We ran isotropic Eliashberg theory in r2SCAN on rhombohedral Al2B3 (R-3m, #166) and found that its superconducting transition temperature from isotropic Eliashberg theory is 2.4 K. We ran r2SCAN on cubic TiFeRhAl (F-43m, #216) and found that its elastic shear modulus is 135 GPa and its elastic modulus (E) is 334 GPa. We ran r2SCAN on aurostibite (gold diantimonide) and found that its magnetization M is 0.00 Bohr magnetons per atom. When tetragonal Fe2CoPt (P4/mmm, #123) is calculated with r2SCAN, the bulk modulus B0 is 206 GPa.